First-principles data

CoPt3Si4 (Pm, no. 6), neutral Si(i) defect, calculated in a cell of 32 atoms by GGA-PBE => largest shift of a host atom 2.062 Å
hcp aluminium (P6_3/mmc, no. 194), neutral Al(i) defect, calculated in a cell of 48 atoms by GGA-PBEsol => largest shift of a host atom 1.377 Å
In2AlAs3 (I-4m2), neutral In interstitial, 30-atom cell by GGA-PBE => largest shift of a host atom 2.556 Å
Ga2AlP3 (P-1), neutral Al interstitial, 24-atom cell by GGA-PBE => largest shift of a host atom 2.572 Å
MgZn5O6 (Cm), neutral Zn interstitial, 24-atom cell by GGA-PBE => largest shift of a host atom 0.563 Å
iridium(IV) oxide (P4_2/mnm, no. 136), neutral N(i) defect, calculated in a cell of 24 atoms by GGA-PBEsol => largest shift of a host atom 1.260 Å
Cu2Al3 (P-3m1, no. 164), neutral O(i) defect, calculated in a cell of 30 atoms by GGA-PBE => largest shift of a host atom 0.424 Å
SnSi5C6 (P3m1, no. 156), neutral Sn(i) defect, calculated in a cell of 36 atoms by GGA-PBE => largest shift of a host atom 1.500 Å
ScZnInO4 (R3m, no. 160), neutral Cu(i) defect, calculated in a cell of 28 atoms by GGA-PBE => largest shift of a host atom 0.513 Å
GeC7 (P-43m, no. 215), neutral Li(i) defect, calculated in a cell of 64 atoms by GGA-PBE => largest shift of a host atom 0.117 Å
tungsten monophosphide (P-6m2, no. 187), neutral W(i) defect, calculated in a cell of 36 atoms by GGA-PBEsol => largest shift of a host atom 0.369 Å
SnO2 (P42/nmc), neutral F interstitial, 24-atom cell by GGA-PBE => largest shift of a host atom 0.324 Å
CuPt-ordered In0.5Al0.5P (R3m, no. 160), neutral Li(i) defect, calculated in a cell of 28 atoms by GGA-PBE => largest shift of a host atom 0.075 Å
Si7C (P-43m), neutral C interstitial, 32-atom cell by GGA-PBE => largest shift of a host atom 1.109 Å
Ti2MoWH2 (Cm), neutral B interstitial, 24-atom cell by GGA-PBEsol => largest shift of a host atom 1.346 Å
TiSiC2 (R3m, no. 160), neutral Cu(i) defect, (0001) biaxial strain ε = -1% (indexed on the ordered crystal's axes), 64 atoms per cell by GGA-PBEsol => largest shift of a host atom 0.148 Å
RuFeCl6 (P-31m, no. 162), neutral Fe(i) defect, calculated in a cell of 24 atoms by rev-vdW-DF2 => largest shift of a host atom 0.178 Å
thorium titanate (C2/c, no. 15), neutral Th(i) defect, calculated in a cell of 36 atoms by r²SCAN => largest shift of a host atom 0.507 Å
orthorhombic platinum monosilicide, neutral B(i) defect, calculated in a cell of 32 atoms by GGA-PBEsol => largest shift of a host atom 0.329 Å
ordered Hf0.5Zr0.5O2 (P2_1/m, no. 11), neutral Hf(i) defect, calculated in a cell of 24 atoms by GGA-PBE => largest shift of a host atom 2.506 Å
face-centered cubic zirconium, neutral H(i) defect, calculated in a cell of 27 atoms by GGA-PBEsol => largest shift of a host atom 0.028 Å
Hf2ZrTiO8 (Pm), neutral O interstitial, 24-atom cell by GGA-PBEsol => largest shift of a host atom 0.528 Å
ordered Hf0.5Ti0.5C (R-3m, no. 166), neutral O(i) defect, calculated in a cell of 28 atoms by GGA-PBEsol => largest shift of a host atom 0.162 Å
ordered Mg0.5Zn0.5O (P3m1, no. 156), neutral Cu(i) defect, calculated in a cell of 36 atoms by GGA-PBE => largest shift of a host atom 0.606 Å
ordered Sn0.25Ge0.625Si0.125 (P3m1, no. 156), neutral H(i) defect, calculated in a cell of 32 atoms by GGA-PBEsol => largest shift of a host atom 0.471 Å
B1 lanthanum monoselenide, neutral C(i) defect, calculated in a cell of 32 atoms by GGA-PBE => largest shift of a host atom 0.354 Å
cesium chlorostannate (Fm-3m, no. 225), neutral H(i) defect, calculated in a cell of 36 atoms by LDA => largest shift of a host atom 0.401 Å
ordered In0.5Al0.5N (I-42d, no. 122), neutral In(i) defect, calculated in a cell of 32 atoms by GGA-PBEsol => largest shift of a host atom 1.205 Å
1T-HfS2 (P-3m1), neutral Hf interstitial, 27-atom cell by PBE+D3(BJ) => largest shift of a host atom 0.165 Å
TaSiC2 (P3m1, no. 156), neutral Ta(i) defect, calculated in a cell of 36 atoms by GGA-PBE => largest shift of a host atom 0.387 Å
B3 beryllium selenide, neutral H(i) defect, calculated in a cell of 54 atoms by GGA-PBEsol => largest shift of a host atom 0.515 Å
γ-MoC (P-6m2), neutral N interstitial, 36-atom cell by r²SCAN => largest shift of a host atom 0.610 Å